According to r2SCAN meta-GGA, substitutional Zn on the La site in amorphous La2Si2O7 (mean over sites) (remark: the same calculation in HSE06 failed its lab check; a learned potential made the glass) has a transition level ε(−/0) measured from the VBM of 0.50 eV.